Task: estimate the MACE-MPA-0 (machine-learned potential) result for the (001) facet of rhodium ditelluride (Pa$\bar{3}$) (9.6 Å slab).
Answer: E$_{surf}$ 0.5 J/m²

Q: What does PBEsol give for the (001) facet of scheelite-type rubidium pertechnetate (9.8 Å slab)?
A: The E$_{surf}$ is 0.1 J/m².

Task: estimate the PBE result for the (0001) facet of β-silicon nitride (P6$_3$/m) (5.9 Å slab).
Answer: E$_{surf}$ 2.6 J/m²
Experimentally, Si3N4 (phase not stated) has a mean surface energy of 1.8 J/m² (clean powder).

Q: What does PBE give for the (11-20) surface of CuPt-ordered InGaSb2 (R3m) (4.5 Å film) (remark: doubtful: it includes the strain energy of another functional's geometry)?
A: The E$_{surf}$ is 0.3 J/m².